DFT results

Crystal & System & Functional & Remark & QTAIM charge of the attacked In center [e] & net Bader charge on the departing O [e] & QTAIM charge of the molecule's Br atom [e] & AIM charge on the hydrogen atom being transferred [e] \\
\hline
non-crystalline InGaZnO4 & reaction In-O + HBr → In-Br + H-O of one molecule with one In-O bond, at one 2.09 Å bond picked for a low transition state, with the attacked In bonded to 5 O, and the leaving O to 1 Zn and 2 In at angles of 93° and 132° to the bond, in the product & r2SCAN+rVV10 & a learned potential made the glass; other bonds change too; the molecule falls apart with no barrier & 1.88 & -1.27 & -0.61 & 0.60 \\